According to optB86b-vdW on r²SCAN geometries, Si vacancy diffusion in cobalt disilicide (CoSi$_{2}$) (space group Fm$\bar{3}$m) (matrix self-diffusion) (remark: not checked against measurements; an upper bound; activation energies built on it missed their lab check) has a migration barrier in all three dimensions of 1.69 eV.
According to ωB97M-V/SMD//B3LYP-D4, the Si-Si cleavage reaction between F⁻(aq) and the Si(OH)$_{2}$F-SiH$_{3}$ cluster model of silicon (plus 3 explicit H2O, etchant conc. 1 M, proceeding associatively) (remark: this method missed its lab check; the change with temperature is unreliable) has a ΔG‡ at 80 °C (maximum rise in G from the reactants or any prior minimum) of 59.7 kJ mol⁻¹ and a log₁₀(k$_{TST}$/s⁻¹) per bond (80 °C, [etchant] = 1 M) of 4.0.
According to harmonic transition-state theory on optB88-vdW//rev-vdW-DF2, the reaction Ni(PF3)* → Ni* + PF3* on Ni-terminated δ-Ni2Si(100) (axes b < a < c) (remark: the same calculation in rev-vdW-DF2 missed its lab check on barriers) has a base-10 logarithm of the forward reaction rate constant in s⁻¹ at 200 °C of 5.0, a base-10 logarithm of the forward reaction rate constant in s⁻¹ at 300 °C of 6.3, a base-10 logarithm of the forward reaction rate constant in s⁻¹ at 400 °C of 7.3 and a base-10 logarithm of the per-site reverse rate constant in s⁻¹ at 300 °C and unit coverages of 6.3.
At the RPBE level, LaPd$_{2}$Si$_{2}$ (space group I4/mmm) (remark: not checked against measurements) shows a combined area of the spin-up and spin-down Fermi surfaces of 24.6 Å⁻², an average carrier speed at the Fermi level of 6.24 ×10⁵ m/s and a density of states at the Fermi level of 0.497 states/(eV atom).